Calculated properties

r²SCAN run on Sc6CN2 (C2/m) finished: λ × mean-squared phonon energy from r2SCAN (SOC correction included, if any) = 372 meV², r2SCAN logarithmically averaged phonon energy ħω_log, with the spin-orbit coupling correction if any = 33.3 meV
r²SCAN+U run on GeV3O9 (P4212) finished: G-modulus = 28 GPa, E-modulus = 64 GPa